We ran DFT-LDA on MgZrRhIn (space group F-43m) and found that its formation energy per atom is -0.44 eV/atom.

When SnWPt2S4Se4 (space group C2/m) is calculated with DFT-LDA (remark: doubtful: it includes the strain energy of another functional's geometry), the formation energy per atom is -0.45 eV/atom.

When TiMo2Al (space group F-43m) is calculated with RPA@r2SCAN, the formation energy per atom is -0.18 eV/atom.

We ran HSE06 hybrid DFT on ZnAgGaTe3 (space group Cm) (remark: doubtful: it includes the strain energy of another functional's geometry) and found that its formation energy per atom is -0.46 eV/atom.

When Al4PAsSb2 (space group Amm2) is calculated with DFT (PBEsol), the formation energy per atom is -0.26 eV/atom.

We ran DFT (PBEsol) on La4Fe2Zn2BC (space group I4/mmm) and found that its formation energy per atom is -0.07 eV/atom.

We ran HSE06 hybrid DFT on TiNbAl (space group P6_3/mmc) and found that its formation energy per atom is -0.40 eV/atom.

We ran AM05 on LaHf2Zn3In6 (space group C2/m) (remark: doubtful: it includes the strain energy of another functional's geometry) and found that its formation energy per atom is -0.23 eV/atom.